Relaxed structures from a DFT study of these cases:
- HfCl4 adsorbed on a full inhibitor layer of butanal (bound by butanal → C4H7O* + ½ H2; 5.4 per nm²) on bare Pt(111)
- HfCl4 adsorbed on a full inhibitor layer of butanal (bound by butanal → C4H7O* + ½ H2; 5.4 per nm²), less one molecule per cell, on bare Pt(111)

They can include metastable forms and reference structures, such as a clean host or a free molecule. Learned potentials proposed many of the starting structures, and made any amorphous part.

A slab (C32Cl4H56HfO8Pt100), relaxed in r2SCAN+rVV10 with the first 50 atoms held:
201
Lattice="13.878 0 0 -6.939 12.0187 0 0 0 30" pbc="T T F"
Pt 0 1.602 6
Pt 2.776 1.602 6
Pt 5.551 1.602 6
Pt 8.327 1.602 6
Pt 11.102 1.602 6
Pt -1.388 4.006 6
Pt 1.388 4.006 6
Pt 4.163 4.006 6
Pt 6.939 4.006 6
Pt 9.715 4.006 6
Pt -2.776 6.41 6
Pt 0 6.41 6
Pt 2.776 6.41 6
Pt 5.551 6.41 6
Pt 8.327 6.41 6
Pt -4.163 8.814 6
Pt -1.388 8.814 6
Pt 1.388 8.814 6
Pt 4.163 8.814 6
Pt 6.939 8.814 6
Pt -5.551 11.217 6
Pt -2.776 11.217 6
Pt 0 11.217 6
Pt 2.776 11.217 6
Pt 5.551 11.217 6
Pt 1.388 0.801 8.266
Pt 4.163 0.801 8.266
Pt 6.939 0.801 8.266
Pt 9.715 0.801 8.266
Pt 12.49 0.801 8.266
Pt 0 3.205 8.266
Pt 2.776 3.205 8.266
Pt 5.551 3.205 8.266
Pt 8.327 3.205 8.266
Pt 11.102 3.205 8.266
Pt -1.388 5.609 8.266
Pt 1.388 5.609 8.266
Pt 4.163 5.609 8.266
Pt 6.939 5.609 8.266
Pt 9.715 5.609 8.266
Pt -2.776 8.012 8.266
Pt 0 8.012 8.266
Pt 2.776 8.012 8.266
Pt 5.551 8.012 8.266
Pt 8.327 8.012 8.266
Pt -4.163 10.416 8.266
Pt -1.388 10.416 8.266
Pt 1.388 10.416 8.266
Pt 4.163 10.416 8.266
Pt 6.939 10.416 8.266
Pt 2.797 0.009 10.509
Pt 5.573 0.01 10.529
Pt 8.369 0.02 10.493
Pt 11.146 0.016 10.525
Pt 1.423 2.433 10.507
Pt 4.23 2.415 10.526
Pt 6.985 2.407 10.507
Pt 12.501 2.37 10.515
Pt -2.746 4.778 10.491
Pt 0.049 4.803 10.515
Pt 2.792 4.808 10.537
Pt 5.589 4.834 10.522
Pt 8.394 4.793 10.519
Pt -4.129 7.232 10.524
Pt -1.361 7.196 10.525
Pt 1.445 7.235 10.531
Pt 6.952 7.21 10.513
Pt -2.74 9.621 10.522
Pt 2.789 9.604 10.53
Pt 5.583 9.615 10.491
Pt -6.876 11.996 10.534
Pt 4.214 7.203 10.551
Pt -5.488 9.625 10.581
Pt 0.028 9.577 10.554
Pt 9.751 2.394 10.652
Pt 0.077 1.605 12.749
Pt 2.859 1.675 12.74
Pt -1.263 3.981 12.735
Pt 7.005 4.066 12.748
Pt 8.355 6.451 12.737
Pt 0.107 11.233 12.725
Pt 2.864 11.218 12.747
Pt 4.233 4.053 12.787
Pt -2.618 6.361 12.769
Pt 0.121 6.418 12.768
Pt 2.86 6.44 12.799
Pt 4.249 8.843 12.798
Pt -1.278 8.857 12.827
Pt 7.013 8.851 12.781
Pt 5.637 11.205 12.789
Pt -2.673 11.282 12.783
Pt 5.651 1.658 12.902
Pt 8.458 1.654 12.874
Pt -4.067 8.79 12.915
Pt 1.478 4.02 13.008
Pt 9.793 4.063 12.979
Pt 5.617 6.439 13.034
Pt 1.481 8.835 13.049
Pt -5.452 11.262 12.97
Pt 11.218 1.596 13.06
C 6.285 1.659 14.734
C -3.383 8.663 14.74
C 10.081 4.745 14.784
C -4.833 11.56 14.807
O -3.044 5.716 14.928
O -2.165 8.721 14.926
C 11.427 1.491 15.027
O 7.5 1.561 14.958
C 1.443 3.809 14.985
C 5.889 6.386 14.997
C 1.403 8.832 15.029
O -3.638 11.455 15.062
H 3.695 11.539 15.064
H -0.274 5.057 15.215
H -0.241 10.137 15.325
H 1.316 10.921 15.39
H 0.538 0.754 15.518
H 4.344 2.123 15.48
O 2.056 2.92 15.518
O 6.998 6.402 15.475
H 3.908 7.013 15.46
O 12.137 2.261 15.624
C 10.631 0.397 15.726
H 9.59 0.746 15.746
H 4.212 5.316 15.677
H 1.246 5.761 15.701
H 9.079 7.488 15.716
O 1.841 7.904 15.659
C 0.775 10.027 15.722
H 8.303 4.45 15.788
C 0.653 4.839 15.758
H -5.161 9.172 15.762
C 5.311 1.799 15.868
H 9.367 3.079 15.898
C 4.646 6.311 15.856
C -4.334 8.466 15.882
H 7.319 11.084 15.922
C -5.832 11.907 15.883
C 9.351 4.169 15.962
H 5.157 0.785 16.262
H 6.032 3.717 16.507
C 5.82 2.741 16.958
C 11.132 0.031 17.119
H 2.454 1 17.108
H 5.273 11.899 17.075
C 1.751 0.174 17.234
H -0.303 3.585 17.207
C 0.364 4.45 17.201
H 9.95 5.775 17.245
C 0.764 9.901 17.24
H 6.77 2.368 17.348
C 9.838 4.691 17.308
C 4.92 6.554 17.337
H -2.925 7.781 17.347
C -3.698 8.55 17.263
H -1.169 5.965 17.432
H -3.184 9.511 17.373
H 3.755 11.079 17.376
H 10.838 4.292 17.507
H 5.41 7.526 17.451
H 0.222 8.993 17.517
H -4.6 11.326 17.545
H 7.541 0.025 17.552
H 1.788 9.77 17.601
H -0.938 11.184 17.635
H 3.844 3.251 17.68
H 1.29 4.138 17.692
H 5.634 5.81 17.702
H 2.938 7.283 17.824
C -0.266 5.62 17.943
C 0.123 11.119 17.889
H 0.085 1.349 17.965
H 11.216 2.023 17.968
H 3.134 5.548 18.044
H 0.426 6.465 17.992
C 4.796 2.883 18.073
C 10.785 1.048 18.195
C 3.636 6.512 18.154
H 8.558 7.452 18.199
C 0.721 0.525 18.296
H 9.701 1.165 18.277
H 7.894 4.771 18.254
C -4.754 8.376 18.346
H 8.408 9.203 18.338
C 8.882 4.339 18.438
H 4.605 1.919 18.549
H 8.759 3.259 18.539
H 7.012 11.692 18.523
H 5.139 3.577 18.843
H -0.539 5.345 18.964
H 0.206 11.081 18.978
H 11.159 0.732 19.172
H 1.205 0.828 19.226
H 3.841 6.661 19.216
H -4.309 8.33 19.343
H 9.245 4.725 19.393
Cl -1.206 8.227 19.99
Cl -3.115 11.49 20.026
Hf -2.184 9.828 21.317
Cl -3.82 8.838 22.598
Cl -0.578 10.756 22.679

A slab (C32Cl4H56HfO8Pt100), relaxed in r2SCAN+rVV10 with the first 50 atoms held:
201
Lattice="13.878 0 0 -6.939 12.0187 0 0 0 30" pbc="T T F"
Pt 0 1.602 6
Pt 2.776 1.602 6
Pt 5.551 1.602 6
Pt 8.327 1.602 6
Pt 11.102 1.602 6
Pt -1.388 4.006 6
Pt 1.388 4.006 6
Pt 4.163 4.006 6
Pt 6.939 4.006 6
Pt 9.715 4.006 6
Pt -2.776 6.41 6
Pt 0 6.41 6
Pt 2.776 6.41 6
Pt 5.551 6.41 6
Pt 8.327 6.41 6
Pt -4.163 8.814 6
Pt -1.388 8.814 6
Pt 1.388 8.814 6
Pt 4.163 8.814 6
Pt 6.939 8.814 6
Pt -5.551 11.217 6
Pt -2.776 11.217 6
Pt 0 11.217 6
Pt 2.776 11.217 6
Pt 5.551 11.217 6
Pt 1.388 0.801 8.266
Pt 4.163 0.801 8.266
Pt 6.939 0.801 8.266
Pt 9.715 0.801 8.266
Pt 12.49 0.801 8.266
Pt 0 3.205 8.266
Pt 2.776 3.205 8.266
Pt 5.551 3.205 8.266
Pt 8.327 3.205 8.266
Pt 11.102 3.205 8.266
Pt -1.388 5.609 8.266
Pt 1.388 5.609 8.266
Pt 4.163 5.609 8.266
Pt 6.939 5.609 8.266
Pt 9.715 5.609 8.266
Pt -2.776 8.012 8.266
Pt 0 8.012 8.266
Pt 2.776 8.012 8.266
Pt 5.551 8.012 8.266
Pt 8.327 8.012 8.266
Pt -4.163 10.416 8.266
Pt -1.388 10.416 8.266
Pt 1.388 10.416 8.266
Pt 4.163 10.416 8.266
Pt 6.939 10.416 8.266
Pt 2.799 0.007 10.508
Pt 5.569 0.005 10.537
Pt 8.37 0.015 10.491
Pt 11.15 0.011 10.527
Pt 1.423 2.43 10.506
Pt 4.232 2.414 10.527
Pt 6.985 2.401 10.505
Pt 12.503 2.365 10.511
Pt -2.749 4.776 10.487
Pt 0.05 4.799 10.51
Pt 2.794 4.803 10.538
Pt 5.588 4.835 10.525
Pt 8.392 4.791 10.516
Pt -4.131 7.231 10.524
Pt -1.363 7.193 10.524
Pt 1.447 7.23 10.528
Pt 6.952 7.21 10.515
Pt -2.739 9.621 10.527
Pt 2.788 9.602 10.531
Pt 5.585 9.613 10.493
Pt -6.871 11.99 10.536
Pt 9.753 2.389 10.648
Pt 4.213 7.201 10.551
Pt -5.484 9.622 10.588
Pt 0.027 9.571 10.556
Pt 0.085 1.599 12.75
Pt 2.862 1.675 12.737
Pt -1.267 3.974 12.723
Pt 7.006 4.058 12.743
Pt 8.356 6.442 12.735
Pt 0.119 11.229 12.727
Pt 4.235 4.049 12.798
Pt -2.622 6.349 12.768
Pt 0.122 6.409 12.758
Pt 2.861 6.427 12.802
Pt 4.246 8.845 12.793
Pt 7.016 8.845 12.789
Pt -1.267 8.851 12.824
Pt 2.868 11.217 12.752
Pt 5.644 11.203 12.793
Pt -2.661 11.287 12.795
Pt 8.461 1.643 12.875
Pt 5.656 1.657 12.905
Pt -4.063 8.777 12.926
Pt 1.478 4.011 13.009
Pt 9.789 4.05 12.969
Pt 5.615 6.439 13.033
Pt -5.444 11.256 12.973
Pt 11.224 1.592 13.059
Pt 1.485 8.822 13.055
C 6.28 1.664 14.741
C -3.337 8.652 14.732
C 10.062 4.725 14.779
C -4.749 11.573 14.775
O -3.07 5.699 14.933
O -2.11 8.708 14.885
C 11.47 1.535 15.023
O 7.49 1.55 14.976
C 1.39 3.832 14.992
C 5.915 6.436 14.985
C 1.371 8.782 15.037
O -3.537 11.455 14.978
H 3.878 11.54 15.145
H -0.522 4.708 15.211
H 4.321 8.759 15.262
H 1.351 10.892 15.316
O 7.017 6.242 15.447
H -0.212 10.126 15.403
H 4.31 2.067 15.457
H 0.822 5.8 15.451
H 3.805 6.4 15.458
H 0.704 0.813 15.562
O 12.167 2.336 15.596
O 2.053 3.01 15.569
H 9.662 0.698 15.722
H 8.268 4.338 15.727
C 0.461 4.792 15.691
O 1.705 7.807 15.658
C 0.831 10.021 15.728
C 10.726 0.429 15.757
H 9.103 7.544 15.777
H 6.688 8.9 15.79
C 5.296 1.84 15.865
H 9.415 3.046 15.909
C 9.323 4.134 15.944
C 4.744 6.743 15.898
C -4.236 8.489 15.921
H -5.014 9.255 15.851
C -5.684 11.943 15.895
H -6.438 11.149 15.956
C 4.668 8.251 16.177
H 5.924 3.852 16.269
H 5.223 0.869 16.37
C 5.982 8.865 16.626
C 5.757 2.928 16.835
H 4.936 6.201 16.832
H 3.881 8.399 16.921
H 5.829 9.884 16.984
H 2.642 1.009 17.104
H 12.296 0.112 17.178
C 1.953 0.172 17.227
C 11.206 0.186 17.182
C 0.348 4.592 17.195
H 9.804 5.804 17.19
C 0.926 9.968 17.247
H 6.723 2.644 17.258
C 9.727 4.72 17.291
H -1.45 5.787 17.331
H -2.778 7.734 17.301
C -3.516 8.539 17.262
H -2.95 9.474 17.329
H -0.127 3.627 17.392
H 6.453 8.286 17.427
H 7.668 0.103 17.455
H 3.771 3.467 17.514
H 1.977 9.88 17.542
H 3.888 11.224 17.487
H -4.38 11.319 17.49
H 10.727 4.366 17.553
H 1.346 4.552 17.638
H 0.032 6.686 17.634
H 0.43 9.064 17.611
H -0.776 11.231 17.683
C -0.466 5.728 17.801
H 11.147 2.221 17.918
C 4.734 3.17 17.935
C 0.3 11.206 17.874
H 0.336 1.339 18.077
H 7.742 4.775 18.14
C 10.763 1.236 18.187
H 9.672 1.293 18.229
C 0.956 0.477 18.336
C 8.73 4.382 18.388
H 8.799 7.501 18.354
C -4.5 8.425 18.418
H -5.213 9.255 18.415
H 4.575 2.266 18.529
H 8.636 3.304 18.53
H -6.649 11.647 18.518
H 5.072 3.959 18.612
H -0.606 5.597 18.877
Cl 2.678 6.753 19.03
H 0.448 11.226 18.956
H 11.122 0.997 19.19
H 1.468 0.702 19.273
H 9.037 4.816 19.342
H -3.984 8.432 19.38
Cl 6.296 6.615 20.015
Cl 4.485 9.921 19.964
Hf 4.283 7.666 20.393
Cl 3.673 7.366 22.59

A slab (C32H56O8Pt100), relaxed in r2SCAN+rVV10 with the first 50 atoms held:
196
Lattice="13.878 0 0 -6.939 12.0187 0 0 0 27.5" pbc="T T F"
Pt 0 1.602 6
Pt 2.776 1.602 6
Pt 5.551 1.602 6
Pt 8.327 1.602 6
Pt 11.102 1.602 6
Pt -1.388 4.006 6
Pt 1.388 4.006 6
Pt 4.163 4.006 6
Pt 6.939 4.006 6
Pt 9.715 4.006 6
Pt -2.776 6.41 6
Pt 0 6.41 6
Pt 2.776 6.41 6
Pt 5.551 6.41 6
Pt 8.327 6.41 6
Pt -4.163 8.814 6
Pt -1.388 8.814 6
Pt 1.388 8.814 6
Pt 4.163 8.814 6
Pt 6.939 8.814 6
Pt -5.551 11.217 6
Pt -2.776 11.217 6
Pt 0 11.217 6
Pt 2.776 11.217 6
Pt 5.551 11.217 6
Pt 1.388 0.801 8.266
Pt 4.163 0.801 8.266
Pt 6.939 0.801 8.266
Pt 9.715 0.801 8.266
Pt 12.49 0.801 8.266
Pt 0 3.205 8.266
Pt 2.776 3.205 8.266
Pt 5.551 3.205 8.266
Pt 8.327 3.205 8.266
Pt 11.102 3.205 8.266
Pt -1.388 5.609 8.266
Pt 1.388 5.609 8.266
Pt 4.163 5.609 8.266
Pt 6.939 5.609 8.266
Pt 9.715 5.609 8.266
Pt -2.776 8.012 8.266
Pt 0 8.012 8.266
Pt 2.776 8.012 8.266
Pt 5.551 8.012 8.266
Pt 8.327 8.012 8.266
Pt -4.163 10.416 8.266
Pt -1.388 10.416 8.266
Pt 1.388 10.416 8.266
Pt 4.163 10.416 8.266
Pt 6.939 10.416 8.266
Pt 2.798 0.008 10.507
Pt 5.568 0.005 10.535
Pt 8.37 0.016 10.491
Pt 11.15 0.012 10.529
Pt 1.423 2.43 10.507
Pt 4.232 2.415 10.526
Pt 6.988 2.402 10.505
Pt 12.502 2.365 10.514
Pt -2.748 4.774 10.488
Pt 0.049 4.798 10.511
Pt 2.793 4.803 10.537
Pt 5.589 4.834 10.525
Pt 8.394 4.79 10.517
Pt -4.131 7.23 10.524
Pt -1.362 7.192 10.522
Pt 1.446 7.23 10.528
Pt 6.953 7.21 10.515
Pt -2.741 9.62 10.525
Pt 2.789 9.603 10.531
Pt 5.585 9.614 10.494
Pt -6.872 11.992 10.536
Pt 4.213 7.202 10.55
Pt -5.486 9.622 10.588
Pt 0.027 9.573 10.553
Pt 9.754 2.388 10.653
Pt 2.863 1.676 12.736
Pt -1.265 3.973 12.727
Pt 7.009 4.059 12.743
Pt 8.356 6.441 12.736
Pt 0.119 11.231 12.724
Pt 0.085 1.6 12.752
Pt 4.237 4.049 12.796
Pt -2.622 6.348 12.766
Pt 0.122 6.408 12.757
Pt 2.861 6.429 12.8
Pt 4.245 8.845 12.793
Pt 7.015 8.844 12.791
Pt -1.27 8.851 12.818
Pt 2.869 11.219 12.754
Pt 5.642 11.203 12.794
Pt -2.662 11.288 12.793
Pt 8.467 1.645 12.879
Pt 5.66 1.658 12.901
Pt -4.065 8.777 12.924
Pt 1.479 4.013 13.011
Pt 9.793 4.049 12.978
Pt 5.616 6.439 13.033
Pt 1.483 8.824 13.05
Pt -5.444 11.256 12.971
Pt 11.228 1.59 13.076
C 6.285 1.665 14.736
C -3.338 8.653 14.73
C 10.062 4.733 14.786
C -4.752 11.573 14.773
O -3.066 5.704 14.936
O -2.111 8.707 14.882
C 11.485 1.524 15.04
O 7.496 1.554 14.97
C 1.408 3.845 14.995
C 5.903 6.428 14.988
C 1.35 8.797 15.03
O -3.541 11.451 14.978
H 3.937 11.519 15.188
H -0.511 4.687 15.255
H 4.324 8.755 15.295
H -0.227 10.167 15.347
H 1.353 10.903 15.321
H 0.813 5.816 15.422
H 3.789 6.395 15.429
H 4.322 2.089 15.45
O 7.002 6.237 15.456
H 0.697 0.813 15.553
O 12.189 2.319 15.61
O 2.077 3.026 15.57
H 9.673 0.66 15.695
H 8.261 4.322 15.716
C 0.484 4.808 15.699
O 1.68 7.826 15.659
C 0.802 10.04 15.709
C 10.74 0.417 15.775
H 9.106 7.549 15.783
H -5.019 9.258 15.841
C 5.3 1.829 15.858
H 9.439 3.066 15.947
C 4.721 6.723 15.892
C -4.238 8.498 15.919
H 6.69 8.847 15.919
C -5.685 11.949 15.893
C 9.318 4.152 15.954
H -6.436 11.152 15.968
C 4.642 8.224 16.207
H 5.2 0.841 16.325
H 5.936 3.818 16.348
C 5.941 8.823 16.716
H 4.895 6.16 16.817
C 5.772 2.869 16.872
H 3.838 8.351 16.936
H 2.649 1.032 17.075
H 5.783 9.846 17.061
C 1.959 0.198 17.217
C 11.169 0.221 17.225
C 0.429 4.643 17.211
H 9.757 5.864 17.157
C 0.842 9.976 17.23
H 12.259 0.157 17.263
H 6.74 2.566 17.276
C 9.686 4.784 17.291
H -2.784 7.757 17.313
C -3.518 8.566 17.259
H -2.948 9.499 17.31
H 7.597 0.111 17.444
H -0.012 3.67 17.447
H -1.379 5.823 17.363
H 6.358 8.243 17.544
H -4.374 11.348 17.491
H 3.786 3.358 17.584
H 10.685 4.449 17.586
H 1.443 4.64 17.62
H 0.32 9.078 17.567
H 1.879 9.873 17.561
H -0.862 11.253 17.619
H 3.846 11.267 17.55
H 0.1 6.733 17.654
C -0.39 5.771 17.824
C 0.207 11.217 17.844
H 11.084 2.278 17.893
C 4.755 3.057 17.988
H 0.345 1.377 18.051
H 7.687 4.863 18.108
C 10.68 1.304 18.173
H 9.589 1.367 18.154
C 0.971 0.524 18.326
C 8.671 4.475 18.381
H 8.798 7.553 18.376
C -4.502 8.479 18.418
H -5.214 9.308 18.392
H 4.61 2.128 18.546
H 8.573 3.4 18.55
H -6.629 11.696 18.532
H 5.086 3.822 18.694
H -0.521 5.637 18.9
H 0.32 11.229 18.929
H 10.984 1.096 19.201
H 1.489 0.774 19.254
H 8.966 4.932 19.328
H -3.986 8.51 19.379

A slab (C32H56O8Pt100), relaxed in r2SCAN+rVV10 with the first 50 atoms held:
196
Lattice="13.878 0 0 -6.939 12.0187 0 0 0 27.5" pbc="T T F"
Pt 0 1.602 6
Pt 2.776 1.602 6
Pt 5.551 1.602 6
Pt 8.327 1.602 6
Pt 11.102 1.602 6
Pt -1.388 4.006 6
Pt 1.388 4.006 6
Pt 4.163 4.006 6
Pt 6.939 4.006 6
Pt 9.715 4.006 6
Pt -2.776 6.41 6
Pt 0 6.41 6
Pt 2.776 6.41 6
Pt 5.551 6.41 6
Pt 8.327 6.41 6
Pt -4.163 8.814 6
Pt -1.388 8.814 6
Pt 1.388 8.814 6
Pt 4.163 8.814 6
Pt 6.939 8.814 6
Pt -5.551 11.217 6
Pt -2.776 11.217 6
Pt 0 11.217 6
Pt 2.776 11.217 6
Pt 5.551 11.217 6
Pt 1.388 0.801 8.266
Pt 4.163 0.801 8.266
Pt 6.939 0.801 8.266
Pt 9.715 0.801 8.266
Pt 12.49 0.801 8.266
Pt 0 3.205 8.266
Pt 2.776 3.205 8.266
Pt 5.551 3.205 8.266
Pt 8.327 3.205 8.266
Pt 11.102 3.205 8.266
Pt -1.388 5.609 8.266
Pt 1.388 5.609 8.266
Pt 4.163 5.609 8.266
Pt 6.939 5.609 8.266
Pt 9.715 5.609 8.266
Pt -2.776 8.012 8.266
Pt 0 8.012 8.266
Pt 2.776 8.012 8.266
Pt 5.551 8.012 8.266
Pt 8.327 8.012 8.266
Pt -4.163 10.416 8.266
Pt -1.388 10.416 8.266
Pt 1.388 10.416 8.266
Pt 4.163 10.416 8.266
Pt 6.939 10.416 8.266
Pt 2.797 0.008 10.509
Pt 5.571 0.004 10.536
Pt 8.372 0.016 10.494
Pt 11.148 0.013 10.53
Pt 1.425 2.434 10.507
Pt 4.228 2.413 10.524
Pt 6.985 2.401 10.505
Pt 12.507 2.369 10.51
Pt -2.743 4.776 10.49
Pt 0.052 4.804 10.516
Pt 2.792 4.809 10.538
Pt 5.589 4.831 10.52
Pt 8.396 4.79 10.516
Pt -4.127 7.228 10.52
Pt -1.356 7.196 10.52
Pt 1.449 7.236 10.535
Pt 6.952 7.208 10.514
Pt -2.74 9.621 10.523
Pt 2.792 9.605 10.535
Pt 5.583 9.612 10.493
Pt -6.875 11.992 10.536
Pt 9.755 2.391 10.646
Pt 4.215 7.202 10.554
Pt -5.49 9.622 10.581
Pt 0.032 9.578 10.552
Pt 0.089 1.6 12.747
Pt 2.862 1.674 12.74
Pt -1.257 3.98 12.731
Pt 7.01 4.061 12.744
Pt 8.355 6.444 12.736
Pt 0.116 11.233 12.729
Pt 4.234 4.051 12.786
Pt -2.616 6.357 12.765
Pt 0.125 6.418 12.77
Pt 2.863 6.438 12.804
Pt 4.251 8.842 12.802
Pt 7.013 8.844 12.783
Pt -1.275 8.852 12.818
Pt 2.871 11.221 12.762
Pt 5.64 11.2 12.794
Pt -2.666 11.284 12.793
Pt 8.463 1.647 12.869
Pt 5.656 1.658 12.898
Pt -4.068 8.779 12.908
Pt 11.226 1.598 13.042
Pt 1.482 4.019 13.021
Pt 9.795 4.066 12.972
Pt 5.617 6.433 13.036
Pt -5.449 11.253 12.969
Pt 1.489 8.833 13.06
C 6.278 1.707 14.737
C -3.382 8.627 14.73
C 10.1 4.715 14.788
C -4.78 11.531 14.786
O -2.165 8.705 14.919
O 7.485 1.575 14.974
C 11.486 1.578 15.003
C 1.432 3.822 15.001
O -3.039 5.69 14.952
C 5.894 6.357 14.997
C 1.386 8.856 15.038
O -3.569 11.428 14.997
H -0.169 10.335 15.055
H -0.284 5.066 15.226
H 3.902 11.584 15.239
H 4.379 2.358 15.439
O 2.022 2.924 15.546
O 7.006 6.348 15.469
H 3.922 7.005 15.473
H 0.656 0.738 15.589
O 12.198 2.383 15.551
H 9.036 7.446 15.638
H 9.659 0.768 15.68
H 4.213 5.305 15.698
H 1.238 5.798 15.671
O 1.89 7.981 15.694
C 0.653 10.009 15.702
H 1.364 10.846 15.72
C 10.723 0.516 15.775
C 5.288 1.908 15.847
H 9.29 3.01 15.767
C 0.654 4.872 15.761
H -5.133 9.137 15.79
H 8.38 4.486 15.9
C 4.657 6.299 15.866
C -4.335 8.391 15.862
C -5.727 11.866 15.909
C 9.4 4.079 15.952
H 7.403 11.062 15.956
H 4.998 0.9 16.168
H 6.143 3.707 16.645
C 5.841 2.72 17.014
H -0.451 8.757 17.043
H -1.588 10.96 16.997
H 2.641 0.886 17.102
C 0.141 9.674 17.098
C 1.914 0.083 17.241
C 11.144 0.391 17.232
C 0.387 4.522 17.219
C -3.697 8.365 17.243
H 12.205 0.134 17.271
H -0.255 3.638 17.258
H 11.051 3.967 17.316
C 10.035 4.372 17.306
C 4.948 6.55 17.342
H -2.945 7.572 17.269
H 6.746 2.244 17.398
H 10.128 5.453 17.435
H -1.189 5.991 17.408
H 5.466 7.51 17.441
H -3.161 9.301 17.418
H 3.461 10.381 17.456
H -4.459 11.208 17.521
C -0.715 10.81 17.638
H 11.049 1.361 17.728
H 3.877 3.302 17.72
H 1.325 4.252 17.712
H 5.645 5.792 17.712
H -0.157 11.752 17.666
H 2.994 7.346 17.838
H 0.985 9.468 17.763
C -0.272 5.699 17.926
H 0.393 6.566 17.935
C 3.377 11.354 17.951
H 2.318 11.627 17.962
H 0.361 1.345 18.066
C 4.798 2.864 18.113
H 3.134 5.607 18.069
H 8.569 7.22 18.137
C 3.669 6.555 18.169
C 0.935 0.458 18.343
H 9.095 2.699 18.322
C 9.125 8.144 18.318
H 8.4 8.963 18.328
C 9.21 3.78 18.439
H 4.544 1.888 18.537
H 8.207 4.216 18.463
H -6.712 11.667 18.542
H -1.072 10.6 18.648
H 5.158 3.499 18.925
H -0.53 5.453 18.959
H 3.7 11.232 18.987
H 3.886 6.705 19.228
H 1.46 0.675 19.275
H -4.304 8.083 19.311
H 9.679 3.962 19.408
